WPtP₂F₂ [P3m1, no. 156] (at 1.5 GPa) was studied in DFT-LDA (remark: doubtful), where its mean density of states in a window of roughly ±0.2 eV centred on EF equals 0.319 states/eV per atom.